DFT results

r²SCAN molecular dynamics gives a recoiling Sb atom in Sb2Te3 (tetradymite structure, bonded to 6 Te, 140-atom cell at 0 K, at r2SCAN+rVV10's lattice, kicked along [-0.07 1 -0.93 -0.04], 44° from pointing at a bonded neighbour, on a line that passes 2.0 Å from the Sb atom 3.8 Å ahead, one trajectory after a recoil of 9.95 eV) a potential energy relative to the perfect crystal at 8.03 fs of 0.23 eV, a potential energy relative to the perfect crystal at 10.9 fs of 0.43 eV, a potential energy relative to the perfect crystal at 16.73 fs of 1.04 eV, a potential energy relative to the perfect crystal at 22.79 fs of 1.88 eV, a potential energy relative to the perfect crystal at 36.19 fs of 3.52 eV and a potential energy relative to the perfect crystal at 52.06 fs of 3.76 eV.